Computed values

r2SCAN with hybrid band edges gives the Sc0.9Ti0.1O1.55/GaN insulator-semiconductor interface (remark: a learned potential made the glass) a VBM of the semiconductor relative to the insulator of 1.058 eV.
r2SCAN with HSE06 band edges predicts that WIr3 on GaAs(001) (remark: this method failed its lab check) has an n-type Schottky barrier of 0.59 eV and a p-type Schottky barrier of 0.64 eV.